According to r²SCAN, AlPO4 in I-4 has an energy per atom referenced to the P3121 structure of 5.78 meV per atom.

At the RPBE level, silica in P6_222, #180 (remark: doubtful: it includes the strain energy of another functional's geometry) shows an energy per atom referenced to the P3121 structure of -6.44 meV per atom.